compound & space group & system & theory & remark & result \\
\hline
rhombohedral InBPSb & R3m & uniaxial strain ε = -1.5% along [0001] & vdW-DF3-opt1 & - & strain energy per atom 2.619 meV per atom; uniaxial stress (tension positive) -2.516 GPa \\
beta-Si3N4 & P63/m & +1.5% biaxial strain in the (0001) plane, other dimensions held & PBEsol & - & strain energy per atom 8.567 meV per atom; ⟨σ_∥⟩ (tension positive) 8.502 GPa \\
monoclinic ordered Mg0.5Zn0.5O & C2/m & uniaxial strain ε = -3% along [010] & LDA & - & strain energy per atom 7.907 meV per atom; uniaxial stress (tension positive) -9.347 GPa \\
Lu2Al2GaN5 & R-3m & -3.6% uniaxial strain along [1-100], other dimensions held & r2SCAN & - & strain energy per atom 18.98 meV per atom; uniaxial stress (tension positive) -16.61 GPa \\
rhombohedral Cs3Rb2CuSb2 & R-3m & strained +1.5% in shear between [0001] and [11-20] & PBEsol & - & strain energy per atom 0.123 meV per atom; shearing stress (τ) 0.066 GPa \\
monoclinic GaNbO4 & C2/m & biaxial ε_∥ = -1.5%, (001) plane & r2SCAN+D3(BJ)-ATM & - & strain energy per atom 6.548 meV per atom; ⟨σ_∥⟩ (tension positive) -5.749 GPa \\
rock-salt InN & Fm-3m & uniaxial strain ε = +3% along [110] & SevenNet-l3i5 (machine-learned potential) & - & strain energy per atom 7.490 meV per atom; uniaxial stress (tension positive) 6.012 GPa \\
LaCu2InO4 & P-3m1 & +3% biaxial strain in the (0001) plane, other dimensions held & AM05 & - & strain energy per atom 17.10 meV per atom; ⟨σ_∥⟩ (tension positive) 5.606 GPa \\
tetragonal In2AlP2As & I-4m2 & biaxial ε_∥ = -1.6%, (001) plane & LDA & - & strain energy per atom 3.895 meV per atom; ⟨σ_∥⟩ (tension positive) -1.651 GPa \\
YAl2 & P6/mmm & +2% biaxial strain in the (0001) plane & r2SCAN & doubtful & strain energy per atom 7.624 meV per atom \\
InAl2GaAs2Sb2 & Pm & -1.5% biaxial strain in the (010) plane & r2SCAN & - & strain energy per atom 4.839 meV per atom; ⟨σ_∥⟩ (tension positive) -1.901 GPa \\
tetragonal CuGaCl4 & I-4 & biaxial ε_∥ = -2%, (001) plane & r2SCAN & - & strain energy per atom 0.660 meV per atom; ⟨σ_∥⟩ (tension positive) -0.223 GPa \\
tetragonal K2CdSnS4 & I-42m & biaxial ε_∥ = +1%, (110) plane & PET-MAD-S 1.6 (machine-learned potential) & - & strain energy per atom 0.951 meV per atom; ⟨σ_∥⟩ (tension positive) 0.613 GPa \\
tetragonal Si3CGe2 & I-4m2 & uniaxial strain ε = -3.6% along [110] & HSEsol & - & strain energy per atom 10.29 meV per atom; uniaxial stress (tension positive) -5.287 GPa \\
Cd2Zn3S2Se3 & Imm2 & +1% biaxial strain in the (001) plane & CHGNet 0.3.0+D3(BJ) (machine-learned potential) & - & strain energy per atom 0.604 meV per atom; ⟨σ_∥⟩ (tension positive) 0.386 GPa \\
trigonal ordered GaP0.5As0.5 & P3m1 & biaxial ε_∥ = -0.5%, (0001) plane & SevenNet-0 (machine-learned potential) & - & strain energy per atom 0.415 meV per atom; ⟨σ_∥⟩ (tension positive) -0.603 GPa \\
monoclinic Ba2BiNbO6 & C2/m & uniaxial strain ε = +1.6% along [001] & r2SCAN & - & strain energy per atom 2.078 meV per atom; uniaxial stress (tension positive) 2.658 GPa \\
orthorhombic ZnBiI & Cmcm & uniaxial strain ε = +0.8% along [001] & r2SCAN+D3(BJ)-ATM & - & strain energy per atom 0.283 meV per atom; uniaxial stress (tension positive) 0.308 GPa \\
tetragonal ordered Ge0.5Si0.5O2 & I41md & uniaxial strain ε = +1% along [110] & PBEsol & - & strain energy per atom 0.598 meV per atom; uniaxial stress (tension positive) 2.237 GPa \\
Cs2Cu2Cl2IBr & Amm2 & +4.5% uniaxial strain along [001] & PBEsol & - & strain energy per atom 2.825 meV per atom; uniaxial stress (tension positive) 0.656 GPa \\
tetragonal Cd3HgTl4Cl4 & I-42m & +2.4% biaxial strain parallel to (001), zero out-of-plane strain & PET-OMat-S (machine-learned potential) & - & strain energy per atom 3.782 meV per atom; ⟨σ_∥⟩ (tension positive) 0.737 GPa \\
galena (PbS) & Fm-3m & +1% uniaxial strain along [110] & r2SCAN+SOC & - & strain energy per atom 0.517 meV per atom; uniaxial stress (tension positive) 0.649 GPa \\
monoclinic AgCNS & C2/c & strained +1.5% in shear between [010] and [100] & PET-OMat-S (machine-learned potential) & - & strain energy per atom 0.061 meV per atom; shearing stress (τ) 0.075 GPa \\
trigonal Cd3Se2Te & P3m1 & +3% biaxial strain parallel to (0001), zero out-of-plane strain & r2SCAN & - & strain energy per atom 17.23 meV per atom; ⟨σ_∥⟩ (tension positive) 2.788 GPa \\